With DFT (LDA), we obtain for W2OF8 [C2/m] (remark: doubtful: it includes the strain energy of another functional's geometry) a heat of formation of -2.63 eV per atom.
Calculations on SbAuNiSn [P3m1] with DFT-r2SCAN yield a heat of formation of -0.18 eV per atom.
With DFT-r2SCAN, we obtain for BaAlCu₂ [R3m] a heat of formation of -0.16 eV per atom.
With DFT-r2SCAN, we obtain for Ti₂MoSi [P4₂/mmc] a heat of formation of -0.45 eV per atom.
With SevenNet-l3i5 (machine-learned potential), we obtain for CrRu₂Si [R3̄m] a heat of formation of -0.44 eV per atom.
Calculations on Ga₄AlP₄As [Imm2] with DFT-r2SCAN yield a heat of formation of -0.55 eV per atom.
With DFT (LDA), we obtain for MgScB₄ [Pmmm] (1/1 superlattice) a heat of formation of -0.54 eV per atom.
Calculations on TiV2C2 [R-3m] with TPSS yield a heat of formation of -0.73 eV per atom.
With DFT (LDA), we obtain for MgCuP [P6₃mc] a heat of formation of -0.40 eV per atom.
With DFT-HSE06, we obtain for BeCd₂Zn₃Te₆ [P3m1] a heat of formation of -0.55 eV per atom.
With PET-OMAD-S (machine-learned potential), we obtain for MgNa₂SiSe₄ [I4̄2m] a heat of formation of -0.86 eV per atom.
Calculations on LaCo₂Ga₅ [Immm] with WC (remark: doubtful: it includes the strain energy of another functional's geometry) yield a heat of formation of -0.48 eV per atom.
Calculations on Ga₄CO₄ [Cmc2₁] with DFT-PBEsol yield a heat of formation of -1.38 eV per atom.
With r²SCAN+D3(BJ), we obtain for TaTi₂ [Cmmm] a heat of formation of 0.12 eV per atom.
With DFT-r2SCAN, we obtain for VWSe₂Te₂ [P3m1] (remark: doubtful: it includes the strain energy of another functional's geometry) a heat of formation of -0.46 eV per atom.
With PET-MAD-S 1.6 (machine-learned potential), we obtain for Ca₂MgAsClI₂ [Pm] a heat of formation of -1.57 eV per atom.
With AM05, we obtain for Y₄MgAg [P4/mmm] a heat of formation of -0.10 eV per atom.
With DFT (LDA), we obtain for Ta2CrCo [Fm-3m] a heat of formation of -0.10 eV per atom.
With DFT-HSE06, we obtain for Ba₂CuAu [P6₃/mmc] a heat of formation of -0.39 eV per atom.
With DFT-HSE06, we obtain for NaLi2Sb [R3m] a heat of formation of -0.60 eV per atom.
With rSCAN, we obtain for Li2ZnGeTe4 [I-42m] (remark: doubtful: it includes the strain energy of another functional's geometry) a heat of formation of -0.59 eV per atom.
With DFT-PBEsol, we obtain for Mg4CdZnO6 [C2/m] a heat of formation of -2.21 eV per atom.
With DFT-HSE06, we obtain for BaCu₂SiTe₃Se [Cm] a heat of formation of -0.68 eV per atom.
Calculations on Ta3NbPt4 [Fmm2] with PET-OMAD-S (machine-learned potential) yield a heat of formation of -0.66 eV per atom.